Simulation summary

Compound; Space group; Case; Theory; ΔEf [eV atom⁻¹]; observed
Hf₂Mn₄Zn₃C₃; Cmcm; -; DFT-PBEsol; -0.39; -
CuMgOF₂; P6₃/mmc; -; DFT-r2SCAN; -2.36; -
FeNi; Fd3̄m; -; DFT-PBEsol; 0.04; -
GeRuO₃; P3̄m1; -; DFT-r2SCAN; -1.23; -
Au₂InSn₂Si₃; P3m1; -; DFT-r2SCAN; -0.04; -
magnesium telluride; P4/nmm; spin-unpolarized; r²SCAN+rVV10; -0.93; MgTe (phase not stated): formation enthalpy -50 kcal/mol (298 K)
CsAgSn₂; Fd3̄m; -; DFT-r2SCAN; -0.20; -
Zn₂Nb₂Se₅; P1; -; r²SCAN+rVV10; -0.88; -
ordered Hf₀.₈Ti₀.₂C; I4/m; -; DFT-r2SCAN; -1.03; -
Sc3Se5; P-1; -; r²SCAN+rVV10; -1.81; -
CaMn₄C₃; P4/mmm; -; DFT-PBEsol; -0.02; -
Cu₂TiO₄; P1̄; -; r²SCAN+U+rVV10; -1.85; -
BaZrWN₄; C2/m; -; DFT-r2SCAN; -1.26; -
Sr₄CoFeN₄; P2₁/m; -; DFT-r2SCAN; -0.70; -
Be₃Bi₂P₄; C2/m; -; r²SCAN+rVV10; -0.20; -
La2ScNiPt2C4; Pm; -; DFT-r2SCAN; -0.56; -
ordered AgIn₀.₅Al₀.₅O₂; C2/m; -; DFT-r2SCAN; -1.68; -
CuMnS4; P21/c; -; DFT-r2SCAN; -0.45; -
1T-SiTe2; P-3m1; no spin; r²SCAN+rVV10; 0.04; -
Ca₂Mg₃CdNiS₇; R3m; -; DFT-r2SCAN; -1.53; -
Co₆GaGe; Fm3̄m; -; DFT-r2SCAN; 0.01; -
Ga₃SbAs₂; Cmc2₁; -; r²SCAN+rVV10; -0.34; -
HfGe; Pnma; no spin; DFT-r2SCAN; -0.69; -
Cu5C2S; P1; -; DFT-r2SCAN; -0.02; -